First-principles data

compound & space group & method & result \\
\hline
trigonal lithium zinc fluoride Li4Zn2F9 & P-3c1 & r2SCAN & mean Bader charge (Li) 0.92 e; mean Bader charge (Zn) 1.61 e; mean Bader charge (F) -0.77 e \\
NaIrTl2H6 & P-3m1 & r2SCAN & mean Bader charge (Na) 0.85 e; mean Bader charge (Ir) 0.07 e; mean Bader charge (Tl) 0.54 e; mean Bader charge (H) -0.33 e \\
cubic sodium cadmium iodide Na6CdI8 & Fm-3m & r²SCAN+rVV10 & mean Bader charge (Na) 0.87 e; mean Bader charge (Cd) 0.92 e; mean Bader charge (I) -0.76 e \\
C15 ZrFe2 & Fd-3m & r2SCAN & mean Bader charge (Zr) 1.32 e; mean Bader charge (Fe) -0.66 e \\
orthorhombic lanthanum silicide La10Si17 & Imm2 & r2SCAN & mean Bader charge (La) 1.40 e; mean Bader charge (Si) -0.82 e \\
tetragonal U(P2S6)2 & I41/a & r²SCAN+rVV10 & mean Bader charge (U) 2.17 e; mean Bader charge (P) 1.61 e; mean Bader charge (S) -0.72 e \\
monoclinic sodium titanium fluoride NaTiF5 & C2/c & r2SCAN & mean Bader charge (Na) 0.92 e; mean Bader charge (Ti) 2.55 e; mean Bader charge (F) -0.70 e \\
orthorhombic magnesium cobalt oxide Mg3CoO4 & Cmmm & r²SCAN+U & mean Bader charge (Mg) 1.75 e; mean Bader charge (Co) 1.33 e; mean Bader charge (O) -1.64 e \\
Sr3Ca5Mn7FeO24 & Cm & r²SCAN+U & mean Bader charge (Sr) 1.61 e; mean Bader charge (Ca) 1.62 e; mean Bader charge (Mn) 2.02 e; mean Bader charge (Fe) 1.98 e; mean Bader charge (O) -1.21 e \\
monoclinic SnAsSe4 & C2/m & r²SCAN+rVV10 & mean Bader charge (Sn) 1.36 e; mean Bader charge (As) 0.64 e; mean Bader charge (Se) -0.50 e \\
monoclinic intermetallic Sc4NiPt5 & C2/m & r2SCAN & mean Bader charge (Sc) 1.69 e; mean Bader charge (Ni) 0.00 e; mean Bader charge (Pt) -1.35 e \\
tetragonal intermetallic W2CuAl5 & P4/mmm & r2SCAN & mean Bader charge (W) -3.24 e; mean Bader charge (Cu) -0.64 e; mean Bader charge (Al) 1.43 e \\
triclinic C15H13MnN2O4 & P-1 & r²SCAN+rVV10 & mean Bader charge (N) -1.29 e; mean Bader charge (H) 0.06 e; mean Bader charge (Mn) 1.19 e; mean Bader charge (C) 0.36 e; mean Bader charge (O) -1.21 e \\
orthorhombic calcium platinum germanide Ca4PtGe3 & Pmm2 & r2SCAN & mean Bader charge (Ca) 1.36 e; mean Bader charge (Pt) -1.84 e; mean Bader charge (Ge) -1.21 e \\
BaCd(SeO4)2 & R-3 & r2SCAN & mean Bader charge (Ba) 1.70 e; mean Bader charge (Cd) 1.47 e; mean Bader charge (Se) 2.93 e; mean Bader charge (O) -1.13 e \\
triclinic palladium bismuth arsenide Pd8BiAs2 & P-1 & r2SCAN & mean Bader charge (Pd) -0.12 e; mean Bader charge (Bi) 0.61 e; mean Bader charge (As) 0.17 e \\
hexagonal Cr4AlC2P & P-6m2 & r2SCAN & mean Bader charge (Cr) 0.93 e; mean Bader charge (Al) 0.20 e; mean Bader charge (C) -1.52 e; mean Bader charge (P) -0.86 e \\
rhombohedral sodium lanthanum indium chloride Na2LaInCl6 & R3 & r²SCAN+rVV10 & mean Bader charge (Na) 0.88 e; mean Bader charge (La) 2.12 e; mean Bader charge (In) 0.82 e; mean Bader charge (Cl) -0.78 e \\
monoclinic intermetallic Sc2PtGa & P21/m & r2SCAN & mean Bader charge (Sc) 1.57 e; mean Bader charge (Pt) -2.22 e; mean Bader charge (Ga) -0.91 e \\
rhombohedral SnSe2 (tin diselenide) & R-3m & r²SCAN+rVV10 & mean Bader charge (Sn) 1.38 e; mean Bader charge (Se) -0.69 e \\
TaV3Te8 & P-6m2 & r²SCAN+rVV10 & mean Bader charge (Ta) 1.28 e; mean Bader charge (V) 1.13 e; mean Bader charge (Te) -0.58 e \\
tetragonal intermetallic ZrNi6Sn & P4/mmm & r2SCAN & mean Bader charge (Zr) 1.58 e; mean Bader charge (Ni) -0.35 e; mean Bader charge (Sn) 0.55 e \\
monoclinic potassium manganese fluoride K2Mn3F8 & C2/m & r²SCAN+U & mean Bader charge (K) 0.91 e; mean Bader charge (Mn) 1.63 e; mean Bader charge (F) -0.84 e \\
hexagonal intermetallic SrLaAl & P63/mmc & r2SCAN & mean Bader charge (Sr) 1.12 e; mean Bader charge (La) 0.92 e; mean Bader charge (Al) -2.04 e \\
monoclinic francium bismuth bromide Fr4BiBr & C2/c & r²SCAN+rVV10 & mean Bader charge (Fr) 0.65 e; mean Bader charge (Bi) -1.74 e; mean Bader charge (Br) -0.85 e \\
monoclinic nickel cobalt telluride Ni2CoTe3 & P21/m & r²SCAN+rVV10 & mean Bader charge (Ni) 0.00 e; mean Bader charge (Co) 0.32 e; mean Bader charge (Te) -0.11 e \\
tetragonal intermetallic Ti5Pt4Au & P4/mmm & r2SCAN & mean Bader charge (Ti) 1.39 e; mean Bader charge (Pt) -1.43 e; mean Bader charge (Au) -1.23 e \\
monoclinic platinum germanide Pt5Ge & C2/m & r2SCAN & mean Bader charge (Pt) -0.16 e; mean Bader charge (Ge) 0.82 e \\
monoclinic intermetallic Au5Zn & C2/m & r2SCAN & mean Bader charge (Au) -0.14 e; mean Bader charge (Zn) 0.70 e \\
tetragonal intermetallic BaRh2Ga2 & I4/mmm & r2SCAN & mean Bader charge (Ba) 1.29 e; mean Bader charge (Rh) -0.74 e; mean Bader charge (Ga) 0.10 e \\
orthorhombic titanium tungsten boride TiWB & Cmcm & r2SCAN & mean Bader charge (Ti) 1.45 e; mean Bader charge (W) -0.33 e; mean Bader charge (B) -1.12 e \\
cubic vanadium nickel nitride V4Ni2N & Fd-3m & r2SCAN & mean Bader charge (V) 0.97 e; mean Bader charge (Ni) -1.04 e; mean Bader charge (N) -1.78 e \\